Simulation summary

Compound, Symmetry, Case, Method, Result
La₂Si₂O₇ (lanthanum pyrosilicate), "C2/m, monoclinic", conduction-band electrons, HSE06 + spin-orbit coupling, Seebeck coefficient at 300 K (doping 1e+19 per cm³) -231 μV/K; Seebeck coefficient at 300 K (doping 1e+20 per cm³) -82 μV/K; Seebeck coefficient at 300 K (doping 1e+21 per cm³) -54 μV/K
UP₂S₇, "Fddd, orthorhombic", temp. 600 K, r2SCAN+rVV10, frequency below which heat is carried (50%) 24 cm-1; frequency below which heat is carried (90%) 56 cm-1
yavapaiite-type BaGe(PO₄)₂, -, -, r2SCAN, mean phonon frequency (Ba) 93 cm-1; mean phonon frequency (Ge) 288 cm-1; mean phonon frequency (P) 655 cm-1; mean phonon frequency (O) 529 cm-1
Sr2Hf7O16, R-3, at 600 K, r2SCAN, frequency below which heat is carried (50%) 61 cm-1; frequency below which heat is carried (90%) 154 cm-1
LaGeSbO6, P312, -, r2SCAN, strongest infrared line 500 cm-1; strongest infrared line's intensity 1997 km/mol; total infrared intensity 6984 km/mol; highest polar longitudinal frequency 721 cm-1
rock-salt scandium monophosphide, "Fm3̄m, cubic", -, r2SCAN, resistivity at 300 K 16 μΩ cm
ZnIn2Te3S, P1, at 300 K, r2SCAN+rVV10, lattice thermal conductivity within one 100 nm grain (a) 2.2 W/(m K); lattice thermal conductivity within one 100 nm grain (b) 2.4 W/(m K); lattice thermal conductivity within one 100 nm grain (c) 2.4 W/(m K)
Ba₂CaBi₂, "Cmc2₁, orthorhombic", temp. 600 K, r2SCAN+rVV10, median free path (heat carriers) 9.7 nm; median speed (heat carriers) 1.3 km/s; median lifetime (heat carriers) 7.2 ps
caesium bismuth bromide perovskite, -, conduction-band electrons, HSE06 + spin-orbit coupling, Seebeck coefficient at 300 K (doping 1e+18 per cm³) -453 μV/K; Seebeck coefficient at 300 K (doping 1e+19 per cm³) -260 μV/K; Seebeck coefficient at 300 K (doping 1e+20 per cm³) -106 μV/K; Seebeck coefficient at 300 K (doping 1e+21 per cm³) -21 μV/K
V₄SiSe₄S₄, "F4̄3m, cubic", -, r2SCAN, vibrational free energy (50 K) 42 meV/atom; vibrational free energy (100 K) 40 meV/atom; vibrational free energy (200 K) 26 meV/atom; vibrational free energy (298 K) 2 meV/atom; vibrational free energy (600 K) -111 meV/atom; vibrational free energy (1000 K) -319 meV/atom
Al₂SbP, "P4̄m2, tetragonal", -, HSE06 + spin-orbit coupling, undoped Seebeck coefficient (600 K) -192 μV/K; undoped Seebeck coefficient (900 K) -129 μV/K
CsMnI3, P63/mmc, -, r2SCAN+U+rVV10, energy above hull 0.0 meV/atom; density 4.76 g/cm³; formation energy with spin-orbit coupling -1.242 eV/atom